First-principles data

We ran MACE-MPA-0 (machine-learned potential) on the Y_In⁰ defect (site 3 of 3) in monoclinic Y3Sc2In3N8 (yttrium scandium indium nitride) (#8) (supercell size: 32 atoms, reference: pure elements) and found that its formation energy is -3.99 eV. We ran HSE on the Ni_As⁰ defect (4-fold site) in tetragonal Y2Ni4GeAs3 (#115) (supercell size: 30 atoms, reference: pure elements) (remark: doubtful: it includes the strain energy of another functional's geometry) and found that its formation energy is 0.62 eV.